Calculated properties

1. Wulff shape of non-polar orthorhombic (Pbcn) Hf0.5Zr0.5O2, with water at a chemical potential of -1.5 eV from a free molecule's energy at 0 K, built from the faces (001), (010), (011), (100), (101), (110), (111): r²SCAN+rVV10 (remark: not checked against measurements) fraction of the total facet area that is (110) 25 %, fraction of the total facet area that is (111) 56 %, fraction of the total facet area that is (010) 5 %, fraction of the total facet area that is (100) 2 %, fraction of the total facet area that is (001) 9 %